Calculated properties

According to PET-OMat-S (machine-learned potential), As5B2In3 (space group R3m, no. 160) has a formation energy per atom of 0.19 eV/atom. According to PET-OMat-S (machine-learned potential), BePPr3Se4 (space group P-43m, no. 215) has a formation energy per atom of -1.37 eV/atom.